{"compound": "ordered Cs₀.₆₂₅K₀.₃₇₅Cl", "space_group": "R3̄m", "method": "r²SCAN+rVV10 shifted to the HSE06 gap", "direct optical absorption onset E_onset at 1 μm⁻¹ [eV]": 6.31, "calculated absorption onset energy minus bandgap [eV]": 0.16, "direct optical absorption onset E_onset at 10 μm⁻¹ [eV]": 6.87, "direct-transition absorption coefficient α(589 nm) [per μm]": 0.00, "photovoltaic efficiency limit of a 0.5 μm film from direct optical transitions [%]": 0.0}